DFT results

Calculations on Ba3Sr2Au (Immm) with r2SCAN yield a maximum ρλ over the transport axes of 54.7 ×10⁻¹⁶ Ω m².